DFT results

| crystal | space group | system | theory | specific surface energy [J m-2] |
|---|---|---|---|---|
| Ni2PtCo3 | P3m1, No. 156 | (11-20) surface plane, 6.4 Å film | EAM (force field) | 2.3 |